Within r²SCAN, Fe at the Ti position in hexagonal Ti₂AlN (#194) is found to have a q_Bader(Fe) of 0.15 e, a Fe site moment, m(Fe) of 2.81 μ_B, a defect relaxation volume of -2.8 Å^3, a shortest Fe-N interatomic distance of 2.15 Å and a shortest Fe-Al interatomic distance of 2.71 Å.